Calculated properties

MgTl2SiTe4 in I-42m
functional: WC
calculated band-gap energy: 0.6 eV

InGa in Cmmm
functional: HISS
calculated band-gap energy: 0.0 eV

Mg2Pb2Se3Te in P1, (010) surface, 10.4 Å film
functional: HSE06
remark: doubtful: the cell's symmetry or starting geometry may have kept it from a lower structure
calculated band-gap energy: 1.6 eV

InGa3Se3S in Pm
functional: HSE06+D3
calculated band-gap energy: 1.8 eV

theta-TaN
functional: HSE06
calculated band-gap energy: 0.0 eV
measured: TaN (ε, hexagonal B35): band gap 0 eV (a metal, no gap)

Pb5SSe4 in Immm
functional: r²SCAN
calculated band-gap energy: 0.7 eV

Ba6NO3F2 in C2/m, (010)-oriented surface, d_slab = 11.7 Å
functional: HSE06
calculated band-gap energy: 0.0 eV

ScNb2O6 in P21/c
functional: MS-B86bl
calculated band-gap energy: 0.0 eV

MgZnSe2 in Pna2_1, (010)-oriented surface, d_slab = 8.2 Å
functional: HSE06
calculated band-gap energy: 3.5 eV

SbAs2Se6 in C2/c, (110)-oriented surface, d_slab = 15.8 Å
functional: HSEsol
calculated band-gap energy: 0.0 eV

Fe2Pt in I4_1/amd, (001)-oriented surface, d_slab = 22.6 Å
functional: EV93
calculated band-gap energy: 0.0 eV

Sn2SSe3 in Cm
functional: HLE16
calculated band-gap energy: 1.3 eV

ullmannite-type IrBiTe, (001)-oriented surface, d_slab = 16.3 Å
functional: HSE06
calculated band-gap energy: 0.6 eV

Cd2SSe in Pmmn, (100) surface, 3.9 Å film
functional: HSE06
calculated band-gap energy: 1.9 eV

HfZrAg in P4/nmm
functional: HSE06
calculated band-gap energy: 0.0 eV

LuScMn4C4 in F222
functional: AM05
calculated band-gap energy: 0.0 eV